Calculated properties

According to rVV10, TiPt2S2Se4 (space group P3m1) (at 1 GPa) has a density of states within about 0.2 eV of the Fermi level of 0.284 states/eV per atom. At the GGA-PBEsol level, Au2Al (space group Cmc21) shows a density of states within about 0.2 eV of the Fermi level of 0.270 states/eV per atom, a Drude plasma energy (mean over directions) of 6.721 eV and a resistivity times mean free path, ρλ (mean over directions) of 11.53 10⁻¹⁶ Ω m². At the LDA level, LiPd5As (space group P4/mmm) (remark: doubtful) shows a density of states within about 0.2 eV of the Fermi level of 0.482 states/eV per atom. At the r²SCAN level, Cu₃Sn₂ (space group C2/m) shows a density of states within about 0.2 eV of the Fermi level of 0.297 states/eV per atom, a Drude plasma energy (mean over directions) of 7.715 eV and a resistivity times mean free path, ρλ (mean over directions) of 9.886 10⁻¹⁶ Ω m². According to LDA, TiMoN₂ (space group I4₁/amd) (keeping the TiNbN₂ lattice) has a density of states within about 0.2 eV of the Fermi level of 0.648 states/eV per atom. According to r2SCAN+rVV10, Pb₂Hg₂SeTe₃ (space group R3̄m) (keeping the Pb₂Sn₂SeTe₃ lattice) (remark: doubtful) has a density of states within about 0.2 eV of the Fermi level of 0.243 states/eV per atom. At the LDA level, HfSeTe (space group P3m1) (1.5 GPa) shows a density of states within about 0.2 eV of the Fermi level of 0.220 states/eV per atom and a mean Fermi velocity of 3.771 10⁵ m/s. According to LDA (VWN), ScCu₄Ga (space group Cmmm) (keeping the YCu₄Ga lattice) has a density of states within about 0.2 eV of the Fermi level of 0.551 states/eV per atom. At the GGA-PBEsol level, FeCo4Ni (space group P3m1) shows a density of states within about 0.2 eV of the Fermi level of 1.097 states/eV per atom, a spin polarisation near the Fermi level of -50.18 %, a shear modulus (Hill average) of 87.95 GPa, a Young's modulus (Hill average) of 232.4 GPa, an elastic constant C11 of 356.9 GPa and an elastic constant C12 of 191.7 GPa. According to HSE06, Nb₃Si₅As (space group C2) (keeping the Nb₃Ge₅As lattice) has a density of states within about 0.2 eV of the Fermi level of 0.225 states/eV per atom. According to AM05, IrRh (space group P6̄m2) has a density of states within about 0.2 eV of the Fermi level of 1.377 states/eV per atom, a mean Fermi velocity of 4.363 10⁵ m/s, a Drude plasma energy (mean over directions) of 8.301 eV, a Drude plasma energy (in the basal plane) of 7.956 eV, a Drude plasma energy (along c) of 8.951 eV and a resistivity times mean free path, ρλ (mean over directions) of 4.027 10⁻¹⁶ Ω m². According to TPSS, ZrHfNb₂N₄ (space group P3m1) has a density of states within about 0.2 eV of the Fermi level of 0.292 states/eV per atom. At the r²SCAN level, SrCaAg2 (space group Fm-3m) shows a density of states within about 0.2 eV of the Fermi level of 0.755 states/eV per atom, a mean Fermi velocity of 6.027 10⁵ m/s, a Drude plasma energy (mean over directions) of 5.704 eV and a resistivity times mean free path, ρλ (mean over directions) of 10.95 10⁻¹⁶ Ω m². At the LDA level, Al₄ZnGa (space group P4/mmm) (remark: doubtful) shows a density of states within about 0.2 eV of the Fermi level of 0.372 states/eV per atom. At the BEEF-vdW level, SnFe₃Ge₂ (space group P6/mmm) (uniaxial strain ε = -1% along [112̄0]) shows a density of states within about 0.2 eV of the Fermi level of 0.890 states/eV per atom, a spin polarisation near the Fermi level of -20.08 %, a largest spin moment on one atom of 1.774 μB, an energy relative to the unstrained cell of 0.902 meV/atom and a uniaxial stress, positive in tension of -1.752 GPa. According to SCAN+rVV10, Pd₃Au (space group I4/mmm) has a density of states within about 0.2 eV of the Fermi level of 1.487 states/eV per atom and a mean Fermi velocity of 2.529 10⁵ m/s.